Calculations on Pb4Sr2O4BrCl3 [P1, No. 1] with rev-vdW-DF2 yield a calculated smallest direct gap of 2.470 eV. Calculations on C10H6Se2 [P-1, No. 2] (at 0.5 GPa) with HSE06+D3 yield a calculated smallest direct gap of 3.137 eV and a hole mass (harmonic mean over directions) of 2.000 m_e. Calculations on C2H2N4O12 [P2_1/c, No. 14] with DD-RSH-CAM yield a calculated smallest direct gap of 9.410 eV. Calculations on MgHg3S2Se2 [R3m] with PBE0-1/3 yield a calculated smallest direct gap of 1.665 eV. Calculations on Ca2RbCsP2 [P4mm, No. 99] with DD-r2SCANH yield a calculated smallest direct gap of 3.122 eV. Calculations on GaNaO2 [R-3m, No. 166] (same cell size and shape as AgGaO2) with MS2 yield a calculated smallest direct gap of 1.515 eV. With r2SCAN+rVV10, we obtain for C7H9N [C2/c, No. 15] (at 3 GPa) a calculated smallest direct gap of 3.938 eV. Calculations on CsGeTaS5 [P-1, No. 2] (at 1 GPa) with PBEsol yield a calculated smallest direct gap of 0.635 eV.